HSE06 hybrid DFT predicts that a (110)-oriented surface of Sc8C2N3 (C2/m) (5.5 Å thick layer) has a density of states within about 0.2 eV of the Fermi level of 0.579 states/eV per atom.